Computed values

With ωB97M-V//ωB97X-D3(BJ), we obtain for bond scission in a free Ir(NH2)3 molecule to form Ir(NH2)2 and NH2 (remark: not checked against measurements; includes a large, rough spin-orbit shift) a bond dissociation energy (BDE) at 0 K of 3.32 eV.